Computed values

According to LAK on r2SCAN geometries, an In atom (bonded to 5 O; 3.66 Å from the defect) at interstitial H (charge -1; as a hydroxyl; nearest metals Ga at 2.4 Å, Ga at 2.5 Å, In at 2.7 Å, In at 2.7 Å and Ga at 2.7 Å) in amorphous In-Ga oxide (In:Ga = 1:1) (remark: such values missed their lab check, which had only other elements; a learned potential made the glass; metals trap two of the electrons, and in HSE06 such forms are almost never as stable as charge +1; includes a lasting rearrangement of the glass) has a quadrupole coupling constant C_Q of ¹¹⁵In of -73 MHz.
At the RPBE//rev-vdW-DF2 level, CHNH on Al-terminated Al3Ta(110) (remark: the same calculation in rev-vdW-DF2 missed its lab check) shows a formation energy E_f with respect to gaseous CH4, NH3 and H2 of 1.94 eV.
According to LDA, tetragonal (P42/nmc) ZrO2 with Gd on 12.5% of the cation sites, Ti on 6.25% of the cation sites and compensating vacancies on 3.12% of the O sites (stress-free, one quasi-random Zr26Gd4Ti2O62 cell) (remark: the same calculation in r2SCAN+rVV10 missed its lab check; the cell is held, and may deform if free) has a mean static relative permittivity at constant strain of 32.4, a lowest principal clamped static permittivity ε^S of 28.5, a median principal value of the static relative permittivity tensor, constant strain of 33.9 and a largest principal static relative permittivity ε^S of 34.7.
According to HISS, Si on Ga's site next to a vacancy of O in InGaZnO4 (space group P2/m) (with its cations ordered, on the O site with 1 Ga + 3 In neighbours at a mean 2.15 Å, net spin 0 μB at charge +3 and 1 μB at charge +2) (remark: one charge is never the lowest (negative U); the pair isn't bound at some charges; such values missed their lab check) has a vertical optical ionization energy, electron to the conduction band, initial charge state +2 of 1.68 eV and a vertical luminescence energy for valence-band hole capture, initial defect charge +2 of 2.36 eV.
At the rev-vdW-DF2 level, the formation of Ti(N(CH3)2)2Cl* and AlCl4* from Ti(N(CH3)2)2Cl2* and AlCl3* on the Al termination of Al3Ti(110) (remark: this method puts whole depositions too far uphill) shows a surface reaction energy ΔE, each adsorbate in its own cell of 0.48 eV.
According to rev-vdW-DF2, the band of the bend of OH bonded to Hf (one mode per cell) at the reacting site after the step (O)2HfCl2* + H2O → (O)2HfCl(OH)* + HCl (earlier: HfCl4 binds at O-H and loses Cl as HCl, then the grafted group loses Cl as HCl to another O-H) on hydroxylated m-HfO2(-111) with 2.3 terminal and 2.3 bridging OH groups per nm² (1.3 nm² supercell) (remark: such values missed their lab check in r2SCAN+rVV10; the product may have lower forms) has a harmonic vibrational frequency of 680 cm⁻¹.
At the PBE0-D3(BJ) on r2SCAN+rVV10 geometries level, one Ne atom in amorphous SiO2 structure of typical density obtained via bond-switching moves (in the limiting constriction of one cell, whose centre lies 2.52 Å from the nearest atom of the undistorted network, shortest contact 2.59 Å for Ne···O) (remark: the same calculation in r2SCAN+rVV10 missed its lab check on average over such films; the glass is a bond-switching model) shows a permeation barrier (highest point on the lowest-barrier path through the glass, relative to the free gas) of 0.07 eV and a diffusion barrier (highest point on the lowest-barrier path through the glass, relative to the lowest-energy site) of 0.17 eV.
According to r2SCAN+rVV10, a free-standing (111) film of 5 cation layers cut from cubic P-43m ZrO2 (with 2 × (O replaced by NH) on each face per 45 Å² cell) (remark: not checked against measurements; the film left that phase as it relaxed, and what it became depends on the search) has an interlayer relaxation between cation layers 1 and 2 relative to the bulk (numbered from the surface, averaged over both faces) of -0.6 % and an interlayer relaxation between cation layers 2 and 3 relative to the bulk (numbered from the surface, averaged over both faces) of 0.6 %.
At the r2SCAN level, Rh-vacancy-assisted migration of Rh-site Cu in fcc Rh (path: the lowest for long-range travel) (remark: a rival form or path lies close; the same calculation in PBEsol missed its lab check) shows a ΔV_m (> 0 if the migration barrier rises under compression) of 2.1 Å^3, a strain derivative of the migration barrier for biaxial strain in the (111) plane (tensile positive), minimum over orientations of -70 meV/%, a maximum ∂E_m/∂ε_biax over orientations, (111) plane, tensile strain positive of -47 meV/%, a min. dE_m/dε over orientations (uniaxial stress ∥ [100], tensile ε > 0) of -106 meV/% and a largest (most positive) strain coefficient of the migration energy among orientations, under uniaxial tension along [100] of 32 meV/%.
At the HSE06+D3(BJ) level, near-interface V_O, amorphous HfO2 on 1L WSe2 (distance to interface 2 = 2.0 Å, in a-HfO2, Hf coordination number 3) (remark: one site in one model; one charge is only metastable; a lower structure may be missing; this method missed its lab check) shows an energy separation from the monolayer WSe2 VBM up to the (+2/+1) transition level of 1.80 eV, a transition level below conduction band of monolayer WSe2 (+2/+1) of -0.05 eV, a (+2/+1) charge transition level above the VBM of amorphous HfO2 of 4.09 eV and a trap depth below the conduction band of amorphous HfO2, +2/+1 transition of 1.46 eV.
According to HSE06, the point defect O(F) in rhombohedral AlF3 (remark: not checked against measurements) has a FWHM at 300 K of the luminescence from electron capture by a centre of charge 0 of 0.96 eV.
According to harmonic transition-state theory on optB88-vdW//rev-vdW-DF2, the reaction cyclo[C(CH3)(O)CHCHCHCH]* → (MeCp)* + O* on Ir(111) (remark: the same calculation in rev-vdW-DF2 missed its lab check on barriers) has a log10 of the forward rate constant in s⁻¹ at 200 °C of 3.9, a log10 of the forward rate constant in s⁻¹ at 300 °C of 5.5, a log10 of the forward rate constant in s⁻¹ at 400 °C of 6.7 and a log10 of the reverse rate coefficient in s⁻¹ per surface site at 300 °C, for unit coverages of the reacting species of 1.8.
According to ωB97M-V//ωB97X-D3(BJ), the gas-phase DEA reaction ZrCl2 + e⁻ → ZrCl⁻ + Cl (remark: not checked against measurements) has a thermodynamic threshold (T = 0 K) of 4.23 eV.
According to r2SCAN, Si migration by the interstitial mechanism in wurtzite ZnO (space group P63mc) (path: the lowest for long-range travel within one plane, charge +4) (remark: a rival form or path lies close; not checked against measurements) has a lowest eigenvalue of the saddle-point elastic dipole tensor relative to the orientation-averaged ground state (positive for lattice expansion) of 6.2 eV, an intermediate principal component of the activation elastic dipole, saddle point minus orientation-averaged ground state (positive if it expands the crystal) of 12.5 eV and a highest principal value of the activation elastic dipole tensor (saddle point minus orientation-averaged ground state, positive for expansion) of 14.3 eV.
According to r2SCAN, a Ga atom (bonded to 5 O; 3.45 Å from the defect) at interstitial H (charge +1; as a hydroxyl; nearest metals In at 2.5 Å, Ga at 2.5 Å, In at 2.6 Å, Ga at 3.0 Å and Ga at 3.0 Å) in amorphous In-Ga-Zn-O (In:Ga:Zn = 1:2:1) (remark: such values missed their lab check; a learned potential made the glass; includes a lasting rearrangement of the glass) has a ⁷¹Ga QCC (C_Q) of -16.8 MHz and a quadrupolar asymmetry parameter η_Q of 0.44.
At the optB88-vdW//rev-vdW-DF2 level, Me-amd* + SiH3* formation from SiH3N(C(CH3)(NCH3))(CH3)* on a (0001)-oriented Ru surface (Me-amd: N,N'-dimethylacetamidinate) (remark: the same calculation in rev-vdW-DF2 missed its lab check; it probably has a faster way to split; only an estimate, as no saddle converged; a reactant or product has no intact minimum) shows a transition-state energy relative to the gas-phase reactant of -2.72 eV.
At the r2SCAN + Boltzmann transport level, (110) surface of CsCl-type NiAl after random deposition of 7.5 O atoms per nm² and annealing (2-sample average, 93 Å² lateral cell) (remark: this method missed its lab check on pure metals) shows a diffusivity of surface scattering, 1 - p (0 if perfectly specular) of 0.909, a thickness-normalized surface resistivity contribution, Δρ·t per surface, thick film, current-direction average of 12.58 μΩ cm nm, a surface-scattering contribution to the resistivity–thickness product per surface, thick-film limit, current along [001] of 8.58 μΩ cm nm and a surface-scattering contribution to the resistivity–thickness product per surface, thick-film limit, current along [1-10] of 16.60 μΩ cm nm.
According to RPBE on r2SCAN geometries, the point defect Mo(Sc) in Al3 Sc1 (space group No. 221) (remark: not checked against measurements) has a solution energy of Mo relative to bulk Mo and bulk Sc of 1.54 eV.
At the PBEsol level, diffusion of the Si vacancy along the Σ3 (112)[1-10] symmetric tilt grain boundary in fluorite CoSi2 (remark: not checked against measurements) shows a segregation energy relative to the same defect in bulk CoSi2 (negative = favourable) of -0.93 eV.
At the r2SCAN+rVV10 level, a 3-atom Al cluster on Mo(110) (lowest flat-lying form) shows a shortest Al-Al distance in the cluster of 2.65 Å, a d_min to surface Mo of 2.59 Å, a sum of the Bader charges of the cluster atoms of 1.32 e, a net spin magnetization of the cluster by Hirshfeld partitioning of 0.0 Bohr magnetons and an adhesion energy relative to the free cluster frozen in its supported geometry (positive = bound) of 9.40 eV.
According to LAK ΔSCF on r2SCAN geometries, an O atom (neighbours Ga at 1.83 Å (which has 4 O), Ga at 1.91 Å (4 O), Zn at 1.93 Å (4 O)) in amorphous ternary oxide containing gallium and zinc in a mole ratio of 2 to 1 (defect-free, melt-quenched sample 2) (remark: not checked against measurements; a learned potential made the glass) has an O 1s core-level binding energy shift relative to the O average in the defect-free film of -0.04 eV.
According to r2SCAN, monoclinic (P21/c) ZrO2 with Si on 6.25% of the cation sites, with the dopants filling adjacent cation planes in turn, normal to the polar phase's b axis (stress-free, Zr30Si2O64 cell) (remark: not checked against measurements; the monoclinic phase is strongly distorted) has a ΔE relative to the polar Pca2_1 phase of -52.9 meV per formula unit.
At the B3LYP-D4/C-PCM with no outer waters level, aqueous [CoF(H2O)5]²⁺ (octahedral, singlet) shows a r(O–H) for the most positive H of 0.976 Å, a vibrational zero-point energy of 350.0 kJ/mol and a coordination number of the Co center of 6.
According to PBE0-D3(BJ)/SMD//B3LYP-D4 with no outer waters, the reaction of [Pb(NH2OH)(H2O)5]²⁺ with NH2OH in water to give [Pb(NH2OH)2(H2O)3]²⁺ and 2 H2O (ligand, in any protonation state: hydroxylamine) (remark: the same calculation in ωB97M-V/SMD missed its lab check; the method's mean absolute error on like measurements is 8.8 log units) has a log10 of the complex formation constant at 25 °C of 4.3.
According to harmonic transition-state theory on rev-vdW-DF2, the reaction CCCHCHCHCO* → CCHCHCHCC* + O* on Cu(111) (remark: this method missed its lab check on barriers) has a log10 of the forward rate constant in s⁻¹ at 200 °C of -1.2, a log10 of the forward rate constant in s⁻¹ at 300 °C of 0.9, a log10 of the forward rate constant in s⁻¹ at 400 °C of 2.3 and a log10 of the reverse rate coefficient in s⁻¹ per surface site at 300 °C, for unit coverages of the reacting species of 5.2.
According to ωB97M-V//ωB97X-D3(BJ), the reaction Mo(O)HCl⁺(g, rearranged) → Mo(O)H(g) + Cl⁺(g) (remark: not checked against measurements) has a dissociation energy at 0 K of 9.19 eV.
According to ωB97M-V//ωB97X-D3(BJ), the gas-phase dissociative ionization e⁻ + Ta(NEtMe)2 → Ta(NEtMe) + NEtMe⁺ (rearranged) + 2 e⁻ (remark: not checked against measurements) has a thermodynamic threshold (T = 0 K) of 9.11 eV.
At the LDA level, a perovskite cell of 8 SrTiO3 units with 5 of its titanium atoms replaced by hafnium (one SQS supercell relaxed to zero stress, P1 symmetry, pseudocubic a ≤ b ≤ c) (remark: the same calculation in PBEsol on the r2SCAN+rVV10 structure missed its lab check) shows a high-frequency dielectric constant along a of 4.94, an ε_∞ along b of 4.95 and an ε^∞_cc of 5.03.
According to HSE06 ΔSCF on r2SCAN+rVV10 geometries, an O atom (in CO; bonded to C) of reacted CO (inserted into a surface Si-Si bond) on Si(100)-(2×1) with the dangling bond of every dimer atom saturated by one H (surface coverage 0.85 nm⁻²) (remark: not checked against measurements; other products may be lower; less sure, as electrons probably drifted into a level that the hole pulls down) has an O 1s binding energy shift relative to O bonded to C in gas-phase CO of -7.05 eV.
According to LDA, polar orthorhombic (Pca21) HfO2 with La on 6.25% of the cation sites and compensating vacancies on 1.56% of the O sites ((111) film at -1% biaxial strain, one quasi-random Hf30La2O63 cell, single domain, axis 1 the long one and 3 along the polarization as counted from fluorite) (remark: not checked against measurements) has an elastic modulus C44 of 93 GPa, an elastic modulus C55 of 92 GPa and an elastic modulus C66 of 126 GPa.
At the r2SCAN+rVV10 on r2SCAN geometries level, mode I cleavage on (111) in C1 Ti1 (space group No. 225) (split across an interplanar gap of 1.25 Å, exposing carbon on one face and titanium on the opposite face) (remark: not checked against measurements; r2SCAN probably overstates the clean faces' magnetism) shows a relaxed cleavage energy (sum over both faces, 1×1 cell) of 10.84 J/m2, a rigid W_sep (both faces together, unrelaxed) of 12.92 J/m2 and a maximum traction under rigid separation (estimated at the r2SCAN peak-traction opening) of 81.8 GPa.
At the PBEsol level, Cu4 In1 Mg1 (space group No. 216) (r2SCAN-relaxed structure) shows a ballistic-limit conductance per cross-sectional area, current crossing the (001) plane of 0.843 ×10¹⁵ S/m², a ballistic-limit conductance per cross-sectional area, current crossing the (110) plane of 0.888 ×10¹⁵ S/m² and a ballistic-limit conductance per cross-sectional area, current crossing the (111) plane of 0.851 ×10¹⁵ S/m².